| Compound | Case | Functional | Remark | Minimum pseudocubic lattice parameter [Å] | Pseudocubic lattice parameter b_pc, with a_pc ≤ b_pc ≤ c_pc [Å] | Largest pseudocubic lattice parameter [Å] |
|---|---|---|---|---|---|---|
| La-doped antipolar orthorhombic Pbca HfO₂ with 12.5% La on the cation sites and 3.12% charge-compensating O vacancies on the O sites | clamped to the polar phase's (111) plane at 0% biaxial strain, in its own lowest orientation, one quasi-random Hf28La4O62 cell | LDA | not checked against measurements | 5.018 | 5.104 | 5.218 |